PBEsol + transition-state theory with r2SCAN vibrations run on orthorhombic ScSi (scandium monosilicide) (Cmcm), Si_i (remark: the same calculation in r2SCAN missed its lab check on diffusion in compounds) finished: log10 of the defect's own diffusion coefficient in cm²/s at 300 °C (along a) = -15.5
PBEsol + transition-state theory with r2SCAN vibrations run on the Al vacancy on Al-terminated C2/m CuAl(11-1), top atoms shifted to the lowest form found in the cut's own cell, cell with β = 125° (remark: the same calculation in r2SCAN missed its lab check on pure metals' adatoms; this form of the face wouldn't be stable in equilibrium; the path runs obliquely to this direction) finished: log10 of the defect's own diffusion coefficient in cm²/s at 300 °C (across [1-10]) = -8.6, log10 of the surface mass-transport diffusivity δD in cm³/s at 100 °C (across [1-10], stoichiometric crystal) = -24.2, log10 of the surface mass-transport diffusivity δD in cm³/s at 300 °C (across [1-10], stoichiometric crystal) = -19.1, log10 of the surface mass-transport diffusivity δD in cm³/s at 400 °C (across [1-10], stoichiometric crystal) = -17.7
RPBE + transition-state theory with r2SCAN vibrations run on cubic RhAl (rhodium aluminide) (Pm-3m), V_Al (remark: the same calculation in r2SCAN missed its lab check on diffusion in compounds) finished: log10 of the defect's own diffusion coefficient in cm²/s at 300 °C = -18.4
PBEsol + transition-state theory with r2SCAN vibrations run on surface vacancy on hcp Ru(10-11), without reconstruction, thermodynamically most stable termination (remark: the same calculation in r2SCAN missed its lab check on pure metals' adatoms) finished: log10 of the defect's own diffusion coefficient in cm²/s at 300 °C (across [010]) = -14.2, log10 of the surface mass-transport diffusivity δD in cm³/s at 100 °C (across [010]) = -46.6, log10 of the surface mass-transport diffusivity δD in cm³/s at 300 °C (across [010]) = -33.2, log10 of the surface mass-transport diffusivity δD in cm³/s at 400 °C (across [010]) = -29.5